{"formula": "Ag1 Al2 Ga2 Y1", "sg": "P-3m1, trigonal", "xc": "DFT-r2SCAN", "interband ε2 (0.5 eV)": 68, "interband ε2 (0.75 eV)": 57, "interband ε2 (1 eV)": 43, "interband ε2 (1.25 eV)": 38, "interband ε2 (1.5 eV)": 34, "interband ε2 (2 eV)": 27}
{"formula": "Ca2 Ga1 Pt1", "sg": "R3m, rhombohedral", "xc": "r2SCAN+rVV10", "interband ε2 (3 eV)": 3.5, "interband ε2 (5 eV)": 4.4}
{"formula": "SrCuGa", "sg": "P-62m", "xc": "DFT-r2SCAN", "interband ε2 (0.5 eV)": 67, "interband ε2 (0.75 eV)": 42, "interband ε2 (1 eV)": 26, "interband ε2 (1.25 eV)": 24, "interband ε2 (1.5 eV)": 19, "interband ε2 (2 eV)": 16}
{"formula": "Co3CuN", "sg": "Pm-3m", "xc": "DFT-r2SCAN", "interband ε2 (0.5 eV)": 32, "interband ε2 (0.75 eV)": 27, "interband ε2 (1 eV)": 31, "interband ε2 (1.25 eV)": 27, "interband ε2 (1.5 eV)": 16, "interband ε2 (2 eV)": 24}
{"formula": "Co1 Ni1 Sr1", "sg": "Imma, orthorhombic", "xc": "DFT-r2SCAN", "interband ε2 (3 eV)": 10, "interband ε2 (5 eV)": 5.7}
{"formula": "W4Al11", "sg": "P-1", "xc": "DFT-r2SCAN", "interband ε2 (0.5 eV)": 25, "interband ε2 (0.75 eV)": 17, "interband ε2 (1 eV)": 16, "interband ε2 (1.25 eV)": 16, "interband ε2 (1.5 eV)": 19, "interband ε2 (2 eV)": 19}
{"formula": "Ga1 Hf1 Ta2", "sg": "Cmcm, orthorhombic", "xc": "DFT-r2SCAN", "interband ε2 (0.5 eV)": 86, "interband ε2 (0.75 eV)": 53, "interband ε2 (1 eV)": 30, "interband ε2 (1.25 eV)": 23, "interband ε2 (1.5 eV)": 27, "interband ε2 (2 eV)": 18}
{"formula": "Cu6 Hf1 Zr1", "sg": "Pmm2, orthorhombic", "xc": "DFT-r2SCAN", "interband ε2 (3 eV)": 13, "interband ε2 (5 eV)": 11}
{"formula": "Ir1 La6 Pd5", "sg": "Immm, orthorhombic", "xc": "DFT-r2SCAN", "interband ε2 (0.5 eV)": 33, "interband ε2 (0.75 eV)": 12, "interband ε2 (1 eV)": 7.4, "interband ε2 (1.25 eV)": 12, "interband ε2 (1.5 eV)": 17, "interband ε2 (2 eV)": 18}
{"formula": "Al1 Au1 C2 Mn4", "sg": "P-6m2, hexagonal", "xc": "DFT-r2SCAN", "interband ε2 (0.5 eV)": 59, "interband ε2 (0.75 eV)": 68, "interband ε2 (1 eV)": 43, "interband ε2 (1.25 eV)": 32, "interband ε2 (1.5 eV)": 27, "interband ε2 (2 eV)": 24}
{"formula": "ZrAu3", "sg": "Pmmn", "xc": "DFT-r2SCAN", "interband ε2 (0.5 eV)": 42, "interband ε2 (0.75 eV)": 27, "interband ε2 (1 eV)": 28, "interband ε2 (1.25 eV)": 25, "interband ε2 (1.5 eV)": 21, "interband ε2 (2 eV)": 17}
{"formula": "Zn11InGa", "sg": "C2/m", "xc": "DFT-r2SCAN", "interband ε2 (0.5 eV)": 170, "interband ε2 (0.75 eV)": 119, "interband ε2 (1 eV)": 84, "interband ε2 (1.25 eV)": 63, "interband ε2 (1.5 eV)": 45, "interband ε2 (2 eV)": 25}
{"formula": "ErCoGa", "sg": "Pnma", "xc": "DFT-r2SCAN", "interband ε2 (3 eV)": 13, "interband ε2 (5 eV)": 7.6}
{"formula": "In1 Mg1 Zn2", "sg": "P4/mmm, tetragonal", "xc": "DFT-r2SCAN", "interband ε2 (3 eV)": 6.1, "interband ε2 (5 eV)": 1.4}
{"formula": "Fe1 Mn3 N4", "sg": "I-42m, tetragonal", "xc": "DFT-r2SCAN", "interband ε2 (3 eV)": 11, "interband ε2 (5 eV)": 5.6}
{"formula": "La3 Pd1 Pt2", "sg": "R-3c, rhombohedral", "xc": "DFT-r2SCAN", "interband ε2 (3 eV)": 8.0, "interband ε2 (5 eV)": 9.7}